Calculations on NaCuMnCl5 (space group C2/c) with r2SCAN+U+rVV10 yield a nearest neighbours (Cu–Cl) of 2.25 Å, a nearest neighbours (Mn–Cl) of 2.32 Å and a nearest neighbours (Na–Cl) of 2.71 Å.
With r2SCAN, we obtain for the yttrium platinum antimonide YPt5Sb (space group P4/mmm) a mean Bader basin volume (Y) of 12.1 Å³, a mean Bader basin volume (Pt) of 19.7 Å³ and a mean Bader basin volume (Sb) of 16.2 Å³.